Calculated properties

bare (0001) surface of β-Si3N4 in a reconstructed form, one impact of a neutral 5 eV H atom, incidence along the surface normal, lateral distance 1.78 Å to the N atom 0.8 Å below the top and 0.46 Å to the Si atom 1.9 Å below the top, slab temperature 0 K; r2SCAN molecular dynamics (remark: not checked against measurements; one trajectory, not a mean); H reflection angle (from the surface normal) 43 deg; θ_scat of reflected H (measured from the incident direction) 137 deg